Simulation summary

Q: What does transition-state theory on optB88-vdW//r²SCAN+rVV10 (no better than guessing on published processes) give for the initial uptake of tricarbonyl(trimethylenemethane)ruthenium after the inhibitor benzotriazole (100 Pa; a layer with a one-molecule gap in each cell wherever it stays) on bare Ru(0001) versus methylated amorphous SiO2 (a model of SiOCH), with 2.8 Si-CH3 and 1.4 OH per nm² (precursor at 10 Pa) (remark: r2SCAN+rVV10 missed its lab check on sticking probabilities; first steps on ideal surfaces, not a film's selectivity; one patch of a glass that a learned potential made; the limits are for a further step that takes 1 s or no time; the slab may have a lower form; this approach missed its lab check on selectivity; uptake on Ru(0001) may be too high; uptake on SiOCH may be too low)?
A: The lower bound on log10(r_uptake on Ru(0001) / r_uptake on SiOCH) at 250 °C is 7.5, the lower bound on log10(r_uptake on Ru(0001) / r_uptake on SiOCH) at 350 °C is 7.0, the upper limit of log10 of the uptake rate on Ru(0001) over that on SiOCH at 250 °C is 9.1 and the upper limit of log10 of the uptake rate on Ru(0001) over that on SiOCH at 350 °C is 10.5.